Calculated properties

At the r2SCAN level, V5TcSi2 (P-4m2) shows an electrons per atom (filled shells, V 3d) of 4.0, a band centre from the Fermi level (filled shells, V 3d) of -1.65 eV, an electrons per atom (filled shells, Tc 4d) of 6.3, a band centre from the Fermi level (filled shells, Tc 4d) of -2.70 eV, an electrons per atom (filled shells, Si 3p) of 3.1 and a band centre from the Fermi level (filled shells, Si 3p) of -3.70 eV.

At the r2SCAN level, tetragonal Pd<sub>6</sub>SrAs<sub>2</sub> (P4/mmm) shows a nearest neighbours (Pd–As) of 2.45 Å, a nearest neighbours (Pd–Pd) of 2.77 Å and a nearest neighbours (Sr–Pd) of 3.34 Å.

According to r2SCAN, cubic MgK<sub>6</sub>H<sub>8</sub> (Fm-3m) has a distance to the next valence band of 0.02 eV.

At the r2SCAN level, LiIrPt2 (Cmmm) shows an energy of formation of -0.41 eV/atom.